DFT results

CHGNet 0.3.0+D3(BJ) (machine-learned potential) run on Zn2Si2PSb2As (C2), +3% biaxial strain in the (001) plane (remark: doubtful: it relaxed to a cell whose proportions differ from the given one's by over 8%) finished: strain energy per atom = 3.323 meV atom⁻¹, average in-plane stress (tensile positive) = 0.844 GPa
vdW-DF3-opt1 run on LaPtAu2 (No. 15), uniaxial strain ε = +0.8% along [100] finished: density of states N(E) averaged over approximately E_F ± 0.2 eV = 0.425 states/eV per atom
DFT-PBEsol run on chalcopyrite ZnSiP2 (I-42d) finished: electron effective mass = 0.34 mₑ; vs lab value: electron mass 0.11 m_e (300 K, Hall effect)
GW (G0W0 from r²SCAN) run on BiPSe3 (No. 11), at the lattice parameters of BiAsSe3 finished: theoretical min. direct gap = 1.018 eV
GAM run on Cs2CuBiCl6 (No. 139), at the lattice parameters of Cs2CuAuCl6 finished: shear modulus (VRH average) = 4.59 GPa, Hill-averaged Young's modulus = 12.98 GPa, C11 = 47.33 GPa, C12 = 22.32 GPa, C13 = 19.78 GPa
rVV10 run on VW3S4Te4 (No. 156) finished: V/N = 22.2 Å3/atom
RS-DDH run on Rb3CrO8 (No. 121) finished: maximum spin magnetic moment on a single atom = 1.479 Bohr magnetons
rev-vdW-DF2 run on TiAsSe4 (P2/m), on the lattice of TiAsS4 finished: density of states N(E) averaged over approximately E_F ± 0.2 eV = 0.418 states/eV per atom